Calculated properties

Cu3ReCl2F6 (space group C2/m) by r²SCAN+rVV10 => atomic volume 15 Å^3/atom